{"compound": "wurtzite AlN", "space_group": "P63mc", "system": "Li substituting for Al, 1 in 36", "method": "LDA", "remark": "doubtful: it includes the strain energy of another functional's geometry", "substitution energy [eV]": 6.2}
{"compound": "CsH2I", "space_group": "Pmmn, No. 59", "system": "Te_I, 1 in every 8 substituted", "method": "PBEsol+D3(BJ)", "remark": "doubtful: it includes the strain energy of another functional's geometry", "substitution energy [eV]": 3.2}
{"compound": "GeO8Zr3", "space_group": "I-42m, No. 121", "system": "W_Ge, 1 in every 4 substituted", "method": "HSE06", "substitution energy [eV]": 1.2}
{"compound": "D019 Fe3Sn", "system": "Cd_Fe, 1 in every 18 substituted", "method": "SCAN+rVV10", "remark": "doubtful: it includes the strain energy of another functional's geometry", "substitution energy [eV]": 1.2}
{"compound": "La3HfBi5", "space_group": "P63/mcm", "system": "Y substituting for La, 1 in 12", "method": "r2SCAN", "substitution energy [eV]": 0.7}
{"compound": "Nb6MnRh", "space_group": "Pm-3", "system": "Ir substituting for Rh, 1 in 4", "method": "r2SCAN", "substitution energy [eV]": -0.7}
{"compound": "CrO2Sn", "space_group": "R-3m, No. 166", "system": "N_O, 1 in every 14 substituted", "method": "HSE06", "remark": "doubtful", "substitution energy [eV]": 3.4}
{"compound": "AgF6Fr2Ga", "space_group": "Fm-3m, No. 225", "system": "Pb_Ga, 1 in every 4 substituted", "method": "r2SCAN+rVV10", "remark": "doubtful: it includes the strain energy of another functional's geometry", "substitution energy [eV]": 3.1}
{"compound": "Al5GaSb6", "space_group": "R3, No. 146", "system": "Sn_Ga, 1 in every 4 substituted", "method": "HSE06", "remark": "doubtful: it includes the strain energy of another functional's geometry", "substitution energy [eV]": 1.3}
{"compound": "hexagonal WSi2", "space_group": "P6222", "system": "C substituting for Si, 1 in 18", "method": "PBEsol", "substitution energy [eV]": 3.8}
{"compound": "Al4CaPt", "space_group": "P21/m, No. 11", "system": "Pb_Al (4-fold site), 1 in every 16 substituted", "method": "r2SCAN", "substitution energy [eV]": 1.4}
{"compound": "CoGaGeRu", "space_group": "F-43m, No. 216", "system": "Sn_Ga, 1 in every 8 substituted", "method": "AM05", "remark": "doubtful: it includes the strain energy of another functional's geometry", "substitution energy [eV]": 1.4}
{"compound": "Br5ClCs2Ir", "space_group": "I4mm, No. 107", "system": "Sb_Ir, 1 in every 4 substituted", "method": "SevenNet-0 (machine-learned potential)", "substitution energy [eV]": -1.2}
{"compound": "CHfSZr", "space_group": "P-3m1, No. 164", "system": "Br_S, 1 in every 8 substituted", "method": "HSE06", "substitution energy [eV]": 2.5}
{"compound": "InPt7", "space_group": "Fm-3m, No. 225", "system": "Pb_In, 1 in every 4 substituted", "method": "PET-OMAD-S (machine-learned potential)", "substitution energy [eV]": 1.3}
{"compound": "AlInS2", "space_group": "Ima2, No. 46", "system": "Sn_Al, 1 in every 8 substituted", "method": "PET-OMat-S (machine-learned potential)", "substitution energy [eV]": 2.5}
{"compound": "AgIn5Y", "space_group": "P4/mmm, No. 123", "system": "Cd_In (12-fold site), 1 in every 20 substituted", "method": "vdW-DF-cx", "remark": "doubtful: it includes the strain energy of another functional's geometry", "substitution energy [eV]": -0.2}
{"compound": "Cd4HgSTe4", "space_group": "R3m, No. 160", "system": "P_S, 1 in every 4 substituted", "method": "SevenNet-l3i5 (machine-learned potential)", "substitution energy [eV]": 1.2}
{"compound": "AgBaTe3Y", "space_group": "Cmcm, No. 63", "system": "Sb_Te (3-fold site), 1 in every 18 substituted", "method": "rev-vdW-DF2", "remark": "doubtful: it includes the strain energy of another functional's geometry", "substitution energy [eV]": 1.7}
{"compound": "Cu3S8Ta2Tl3", "space_group": "P1, No. 1", "system": "Se_S (site 1 of 4), 1 in every 16 substituted", "method": "PBEsol", "substitution energy [eV]": 0.3}
{"compound": "Ge4SSe3", "space_group": "P21, No. 4", "system": "I_Se (site 1 of 3), 1 in every 12 substituted", "method": "r2SCAN+rVV10", "substitution energy [eV]": 1.0}
{"compound": "Mg5P8", "space_group": "C2/m", "system": "Ca substituting for Mg (site 3 of 3), 1 in 10", "method": "HSE06", "substitution energy [eV]": -1.1}
{"compound": "NbS5Te3W3", "space_group": "P3m1, No. 156", "system": "Sb_Te (site 1 of 3), 1 in every 12 substituted", "method": "r2SCAN-L", "remark": "doubtful: it includes the strain energy of another functional's geometry", "substitution energy [eV]": 1.0}
{"compound": "Cu3SbS4", "space_group": "Pmn21", "system": "Li substituting for Cu (site 1 of 2), 1 in 12", "method": "SevenNet-l3i5 (machine-learned potential)", "substitution energy [eV]": -1.7}